Q: What does DFT-HSE06 give for Ta substituting for Zr (site 2 of 5) in Hf3Zr5N8 (P3m1) (20% Ta)?
A: The electronic DOS in a window of about ±0.4 eV centered on the Fermi energy is 0.200 states/eV per atom.